solid Ni(C13H14) (C13H14 has SMILES c1c[cH-]c(CCCc2ccc[cH-]2)c1), molecular crystal in the P21/c structure, primitive cell of 4 formula units
functional: r2SCAN-D4//rev-vdW-DF2
remark: the same calculation in rev-vdW-DF2 missed its lab check on differences between like compounds
static sublimation energy (no vibrations): 89.7 kJ/mol
sublimation enthalpy at 298 K (estimated as the static energy minus 2RT): 84.7 kJ/mol
D4 dispersion part of the static sublimation energy: 55.7 kJ/mol